Q: What does HSE06 ΔSCF on r2SCAN geometries give for an O atom (neighbours Ga at 1.88 Å (which has 5 O), Zn at 1.96 Å (4 O), In at 2.18 Å (5 O); 2.68 Å from the defect) at interstitial H (charge -1; as H on metal; nearest metals In at 1.9 Å, In at 1.9 Å, Ga at 2.8 Å, Ga at 2.8 Å and Zn at 3.2 Å) in amorphous InGaZnO4 (remark: not checked against measurements; a learned potential made the glass; usually not the lowest form at this charge; includes a lasting rearrangement of the glass; without the cell's charged background, about 0.2 eV higher per unit of positive charge)?
A: The O 1s XPS binding energy shift vs. the mean over O atoms in the defect-free film is -0.93 eV.